{"compound": "LaRh2B2N", "space_group": "I4/mmm", "system": "(100) surface plane, 3.9-Å-thick slab", "method": "r²SCAN+rVV10", "electron affinity [eV]": 3.94}